First-principles data

Ba2Ca2BiPO (I4mm), at 300 K by r2SCAN+rVV10 => cubic anharmonicity of the forces at classical thermal amplitudes as a percentage of the harmonic term 16, four-phonon share of heat-carrying phonon scattering in per cent 12, percentage contribution of tunneling to thermal conductivity 5